DFT results

ThPb₃ (Pm-3m) by r2SCAN → thorium 6d density of states at the Fermi energy per eV per thorium atom 0.58, thorium 5f density of states at the Fermi energy per eV per thorium atom 0.74, lead 6s density of states at the Fermi energy per eV per lead atom 0.059, lead 6p density of states at the Fermi energy per eV per lead atom 0.48
Fe₃Au₂ (I4/mmm) by r2SCAN → μ_0M_s 1.45 T, spin polarisation at the Fermi level -37 %